Compound; Space group; System; Functional; Remark; Result
m-ZrO2; -; As_Zr center, net spin 1 μB at charge -2 and 0 μB at charge -3; r2SCAN; "one charge is never the lowest (negative U); the same atoms are lower as another defect; the host also self-traps holes; such values missed their lab check"; emission linewidth at 0 K for hole capture by the -3 charge state 0.48 eV
4H-SiC; #186; Cl_C–H_i center, on the quasi-cubic site of C, net spin 0 μB at charge +2 and 1 μB at charge +1; HSE06; such values missed their lab check; "emission FWHM at 0 K for electron capture in charge state +2 0.27 eV; emission linewidth at 0 K for hole capture by the +1 charge state 0.46 eV"